DFT results

At the r²SCAN level, Rh3In2Sn2 in #166 (remark: metallic, and in good metals electrons carry most of the heat) shows a bulk over shear modulus of 2.62, a longitudinal sound speed of 4.52 km/s, a transverse sound speed of 2.27 km/s, a mean sound speed of 2.55 km/s, a Debye temperature of 288 K and a minimum lattice thermal conductivity of 0.72 W/(m K).